Simulation summary

When In₃Al₄P₃As₄ [R3m, no. 160] is calculated with PET-OMAD-S (machine-learned potential), the Hill shear modulus is 31.70 GPa, the aggregate Young's modulus Y (VRH) is 82.02 GPa, the elastic stiffness coefficient c11 is 114.2 GPa, the elastic stiffness coefficient c12 is 45.25 GPa, the elastic stiffness coefficient c13 is 37.25 GPa and the elastic stiffness coefficient c33 is 128.2 GPa.